Crystal	Symmetry	Method	Remark	Result
Hg3Zn4Se7	R3, rhombohedral	DFT (PBEsol)	-	formation energy -0.5 eV/atom
PtNi4	I4/m, tetragonal	r2SCAN meta-GGA	without LO-TO splitting	maximum zone-center phonon frequency (no LO-TO splitting) 255 cm⁻¹